When LaYAl2O6 (P4/mmm) (+2.25% shear strain between [110] and [001]) is calculated with HSE06@PBE, the computed direct band gap is 5.020 eV.